Compound & Case & Functional & Remark & Result \\
\hline
gaseous VMe4 & name: tetramethylvanadium & binary-encounter-Bethe (BEB) theory on G0W0 levels//ωB97X-D3(BJ) & not checked against measurements & Maxwellian electron-impact ionization rate coefficient at T$_e$ = 2 eV 5.5e-16 m³/s; Maxwellian electron-impact ionization rate coefficient at T$_e$ = 3 eV 4.2e-15 m³/s; Maxwellian electron-impact ionization rate coefficient at T$_e$ = 5 eV 2.6e-14 m³/s; Maxwellian electron-impact ionization rate coefficient at T$_e$ = 10 eV 1.3e-13 m³/s \\
rutile TiO2 with 1 Y for Ti and 1 P for Ti in 16 formula units & lowest arrangement found, stress-free, space group P1, the ideal rutile cell's axes a ≤ b & PBEsol on r2SCAN+rVV10 geometries & this method missed its lab check; the rutile cell can't hold a distortion that may lower it & optical dielectric constant along the a axis 6.25; ε$_∞$ (E ∥ b) 6.32; clamped-ion dielectric constant in the c direction 7.49 \\
the reaction AlCl3* → AlCl2* + Cl* on Al/Co-terminated CoAl(110) precovered with 3.3 CH2CHCH2 per nm² & 0.91 nm² cell & RPBE//rev-vdW-DF2 & the barrier may be too high, as the path starts above the reactants' lowest state; the saddle has no imaginary mode on a rigid slab; the layer rearranges into a higher form than its reference, and a lower one may exist; the clean surface's value is doubtful & transition-state destabilization relative to the clean surface, both energies referenced to the gas (positive = less stable) 0.53 eV \\
reaction N$_2$H$_4$* + F* → NH$_2$NH* + HF* on Ru(0001) precovered with 11.8 F per nm² & surface cell area 1.02 nm² & rev-vdW-DF2 & this method missed its lab check on clean surfaces' barriers & activation barrier from reactants adsorbed at infinite separation 1.07 eV \\